Computed values

* (2×1)-reconstructed Si$_{0.5}$Ge$_{0.5}$(100) with each dimer atom capped by one Cl, reaction AsH3 → AsH2* + H*, surface cell area 1.22 nm²: rev-vdW-DF2//r2SCAN+rVV10 (remark: r2SCAN+rVV10 missed its lab check on barriers; one random arrangement of the alloy) reaction barrier from the adsorbed state 1.55 eV, transition-state energy referenced to the reactants at infinite separation 1.41 eV
* otherwise uncovered Si$_{0.75}$Ge$_{0.25}$(001)-2×1, commensurate with the silicon lattice at −1.0% strain, reaction Cl* + H* → HCl(g) (recombinative desorption) at neighbouring atoms of two dimers in one row (Si-Cl and Si-H), 2.36 nm² supercell: rev-vdW-DF2//r2SCAN+rVV10 (remark: r2SCAN+rVV10 missed its lab check on barriers; one random arrangement of the alloy; the saddle may be that of another motion) reaction barrier 2.11 eV, E$_a$,rev (from adsorbed products) 0.09 eV, overall barrier height, largest energy difference between any state and a later, higher one, counting desorption 2.40 eV
* clean Si(111)-2×2 with adatoms, reaction NH3(g) → NH2* + H* (dissociative adsorption; NH2 goes to the Si adatom and H to the Si rest atom) at an adatom and the nearest rest atom (bare Si and bare Si), 1.54 nm² cell: rev-vdW-DF2//r2SCAN+rVV10 (remark: r2SCAN+rVV10 missed its lab check on barriers; a spin crossing wasn't calculated; the surface has already gained unpaired spins) reaction barrier with respect to the adsorbed initial state 0.51 eV
* Ge(110) with one H on each top Ge atom, etch step (*Ge)GeF3 + HF(g) + NH3(g) → *GeH + GeF4(g) + NH3(g) (HF breaking the last Ge-Ge back bond, with NH3 as the proton's relay; once the site has reacted with 2 HF), 1.36 nm² supercell: ωB97M-V//r2SCAN+rVV10 (remark: r2SCAN+rVV10 missed its lab check on barriers; a higher saddle may lie on the way; a lower path may exist; the saddle covers only a later part of the step) energy barrier from the adsorbed state 0.92 eV, energy of the TS referenced to the separated reactants -0.03 eV
* amorphous Al$_2$O$_3$ with 7.2 OH per 100 Å² of surface, reaction C3H9Si* + H2 → C3H10Si + H* at a full inhibitor layer of (diethylamino)trimethylsilane (bound by SiMe3(NEt2) + H* → SiC3H9* + C4H11N; 2.7 per nm²), surface cell area 1.11 nm²: HSE06-D3(BJ)//r2SCAN+rVV10 (remark: r2SCAN+rVV10 missed its lab check on layers' densities and losses; one patch of a glass that a learned potential made; the slab has a lower form) reaction barrier from the adsorbed state 2.16 eV, transition-state energy referenced to the reactants at infinite separation 2.08 eV, ΔE$_{rxn}$ (separated reactants → adsorbed products) 0.98 eV, ΔE$_{rxn}$ (separated reactants → separated products) 1.39 eV, reaction energy for desorption of the gaseous product 0.40 eV
* amorphous SiO2 of ordinary density, built by bond switching, reaction Si-O + NH3 → Si-NH2 + H-O of one molecule with one Si-O bond, mean over 3 typical bonds: r2SCAN on r2SCAN+rVV10 geometries (remark: barely checked against measurements; the glass is a bond-switching model; probably about 0.2 eV too low, to judge by coupled cluster on molecules; at some sites the attacked bond doesn't fully break; at some sites it includes the molecule's move from another atom, where it may react more easily) activation energy E$_a$ from the lowest-energy pre-reaction state at the bond 2.08 eV
* amorphous HfO$_2$ with 6.7 OH per 100 Å² of surface, reaction WCl5 → WCl4* + Cl*, surface cell area 1.19 nm²: r2SCAN+rVV10 (remark: this method missed its lab check on barriers; a higher saddle may lie on the way; includes a rearrangement of the surface; one patch of a glass that a learned potential made; other bonds change too) reaction barrier from the adsorbed state 0.38 eV
* amorphous Si3N4 with 4.3 NH2 and 4.3 NH per nm², reaction BuCCH → C6H10* (in which the surface's Si-N bond parts; BuCCH = 1-hexyne), 1.16 nm² cell: HSE06-D3(BJ)//r2SCAN+rVV10 (remark: r2SCAN+rVV10 missed its lab check on barriers; its edge-sharing tetrahedra may be unusually reactive; one patch of a glass that a learned potential made; the slab has a lower form) reaction barrier from the adsorbed state 2.21 eV, transition-state energy referenced to the reactants at infinite separation 1.34 eV
* bare Ru(0001), reaction C2H3O2* + NH3 → AcOH + NH2* at a full inhibitor layer of acetic acid (bound by AcOH → C2H3O2* + ½ H2; 7.6 per nm²), 1.57 nm² cell: rev-vdW-DF2//r2SCAN+rVV10 (remark: r2SCAN+rVV10 missed its lab check on layers' densities and losses; includes a rearrangement of the surface) reaction barrier from the adsorbed state 1.39 eV
* AlN(0001), with NH2 on three in four of the top Al atoms and NH3 on the rest, carrying the product of N-H* + Mo(NtBu)2(NMe2)2 → N-Mo(NtBu)2(NMe2)* + HNMe2, reaction Mo(NtBu)2(NMe2)* + H2 → MoH(NtBu)2* + HNMe2, surface cell area 1.00 nm²: rev-vdW-DF2//r2SCAN+rVV10 (remark: not checked against measurements; the adsorbed and transition states count from slightly different forms of the surface; the polar slab has an unscreened field; the precursor's own reaction is doubtful; the reference surface relaxed to a lower form) reaction barrier from the adsorbed state 1.72 eV
* amorphous SiBCN with 8% H (modelled as Si28B24N54C8H10), reaction B-N + H2O → B-OH + H-N of one molecule with one B-N bond, at the bond with the lowest transition state found: PBE0-D3(BJ) on r2SCAN+rVV10 geometries (remark: barely checked against measurements; the glass is a bond-switching model; this glass's gap and easiest reactions may be those of defects; probably about 0.2 eV too low, to judge by coupled cluster on molecules; the attacked bond doesn't fully break; includes the molecule's move from another atom, where it may react more easily) activation energy E$_a$ from the lowest-energy pre-reaction state at the bond 0.95 eV
* clean (110) surface of molybdenum, reaction SiMe3Cl → SiMe3* + Cl* (SiMe3Cl = chlorotrimethylsilane), surface cell area 1.12 nm²: optB88-vdW//r2SCAN+rVV10 (remark: r2SCAN+rVV10 missed its lab check on barriers) reaction barrier from the adsorbed state 0.42 eV, transition-state energy referenced to the reactants at infinite separation -0.34 eV